Calculated properties

HSE gives the CrPd₄Au₄ (110) surface (I4/mmm) (11.9 Å thick layer) (remark: not the ground state) an electronic density of states near the Fermi level (within about 0.2 eV) of 0.244 states/eV per atom, a near-E_F spin polarization of 0.75 % and a largest local magnetic moment (spin contribution) of 3.644 Bohr magnetons. HSE predicts that the NbRu₃Co₂Al₄ (110) surface (P4mm) (6.4 Å thick layer) (remark: doubtful) has an electronic density of states near the Fermi level (within about 0.2 eV) of 0.366 states/eV per atom. HSE12s predicts that the Sr₂Ag₂In (010) surface (C2/c) (6.1 Å thick layer) (remark: doubtful) has an electronic density of states near the Fermi level (within about 0.2 eV) of 0.529 states/eV per atom. HSE predicts that the TaW₅Mo₄ (110) surface (P4/mmm) (8.9 Å thick layer) has an electronic density of states near the Fermi level (within about 0.2 eV) of 0.600 states/eV per atom. mBEEF predicts that the NbRh₃ (111) surface (Pm3̄m) (4.4 Å thick layer) has an electronic density of states near the Fermi level (within about 0.2 eV) of 1.092 states/eV per atom. GGA-PBEsol predicts that a slab model of the (010) surface of Hf₃Pt₂PdZnIn₂ (approximately 13 Å in thickness, {10-10}-oriented in the parent hexagonal frame, thallium in place of the outermost indium) has an electronic density of states near the Fermi level (within about 0.2 eV) of 0.680 states/eV per atom. r²SCAN gives the Rh₄PtAl₅ (110) surface (P4/mmm) (6.2 Å thick layer) an electronic density of states near the Fermi level (within about 0.2 eV) of 0.414 states/eV per atom. GGA-PBEsol predicts that the TaWN (112̄0) surface (P3m1) (7.6 Å thick layer) has an electronic density of states near the Fermi level (within about 0.2 eV) of 0.733 states/eV per atom. HSEsol gives the EuPd₃ (111) surface (Pm3̄m) (9.5 Å thick layer) an electronic density of states near the Fermi level (within about 0.2 eV) of 0.389 states/eV per atom, a near-E_F spin polarization of 36.88 % and a largest local magnetic moment (spin contribution) of 6.933 Bohr magnetons. HSE03 gives the RhNiP (101̄0) surface (P6̄2m) (20.4 Å thick layer) an electronic density of states near the Fermi level (within about 0.2 eV) of 0.343 states/eV per atom. r2SCAN+D3(BJ)+SOC predicts that the Au₅In (110) surface (P2/m) (11.4 Å thick layer) (remark: doubtful: the cells may differ in a second way, such as a distortion that only some of them made, so their differences needn't come from the stated change) has an electronic density of states near the Fermi level (within about 0.2 eV) of 0.273 states/eV per atom. vdW-DF3-opt1 predicts that a (010) film of WSi2C3 (about 14 Å thick (on the ordered crystal's own axes), with Ge for the outermost C) has an electronic density of states near the Fermi level (within about 0.2 eV) of 0.329 states/eV per atom.